First-principles data

Task: estimate the DD-PBE0 on HSE06 geometries result for Ca_Hf in monoclinic hafnium dioxide [P2₁/c] (charge -1, spin 1/2, about C1 symmetry, nucleus: O with 3 Hf at 2.04 to 2.19 Å, 2.74 Å from the atom with the most spin) (remark: this charge is never the stable one).
Answer: isotropic part of the ¹⁷O hyperfine tensor -8.94 MHz, anisotropic part b of the ¹⁷O hyperfine interaction (A∥ = a_iso + 2b) -8.16 MHz and Voronoi spin population of the atom 0.046 electrons

Q: What does DFT-HSE06 give for an Al_Zr-La_Hf pair in ordered Hf₀.₅Zr₀.₅O₂ [Pc] (polar orthorhombic phase, Hf and Zr in alternate (001) planes, charge -1, spin 1/2, about C1 symmetry, nucleus: O with 1 O at 2.11 Å, 1 Zr at 2.12 Å and 2 Hf at 2.13 to 2.17 Å, 2.11 Å from the atom with the most spin) (remark: this charge is never the stable one)?
A: The isotropic part of the ¹⁷O hyperfine tensor is -73.5 MHz, the anisotropic part b of the ¹⁷O hyperfine interaction (A∥ = a_iso + 2b) is -76.2 MHz, the ¹⁷O quadrupolar coupling constant C_Q is -6.58 MHz, the asymmetry parameter η is 0.33, the Voronoi spin population of the atom is 0.459 electrons and the l = 0 projected spin population in the atom's PAW sphere is 0.012 electrons.

Q: What does DD-PBE0 on HSE06 geometries give for a Hf_Zr-Si_Zr pair in monoclinic zirconium oxide (charge -1, spin 1/2, about C1 symmetry, nucleus: O with 1 Si at 1.67 Å and 2 Zr at 2.12 to 2.20 Å, 1.67 Å from the atom with the most spin)?
A: The isotropic part of the ¹⁷O hyperfine tensor is -50.4 MHz, the anisotropic part b of the ¹⁷O hyperfine interaction (A∥ = a_iso + 2b) is -9.51 MHz, the ¹⁷O quadrupolar coupling constant C_Q is -2.84 MHz and the Voronoi spin population of the atom is 0.057 electrons.

Task: estimate the DFT-HSE06 result for a C_O-S_O pair in beta-gallia (charge +1, spin 1/2, on the O site with 3 Ga at a mean 1.91 Å and the O site with 3 Ga at a mean 1.91 Å, about C1 symmetry, nucleus: O with 3 Ga at 1.84 to 1.92 Å, 2.9 Å from the atom with the most spin) (remark: this charge is never the stable one).
Answer: isotropic part of the ¹⁷O hyperfine tensor -13.2 MHz, anisotropic part b of the ¹⁷O hyperfine interaction (A∥ = a_iso + 2b) -4.93 MHz, ¹⁷O quadrupolar coupling constant C_Q 6.60 MHz, asymmetry parameter η 0.14, Voronoi spin population of the atom 0.028 electrons and l = 0 projected spin population in the atom's PAW sphere 0.002 electrons